Q: What does SevenNet-0 (machine-learned potential) give for Ge2TaAsTe5 (P3m1) (remark: doubtful: it includes the strain energy of another functional's geometry)?
A: The ΔHf is -0.12 eV/atom.